Simulation summary

| formula | space group | system | method | result |
|---|---|---|---|---|
| (100) Au₂Sr₄N surface | I4/mmm | 7.6 Å film | r2SCAN | average distance from each atom to its closest neighbor 2.710 Å; film thickness measured between the outermost atomic centers 5.670 Å; minimum interatomic distance 2.516 Å |
| Sc₄CSe₃ | Cmmm | neutral carbon vacancy defect (Vac(C)), 32-atom cell | PBEsol | density of states within about 0.4 eV of the Fermi energy 0.406 states/eV per atom |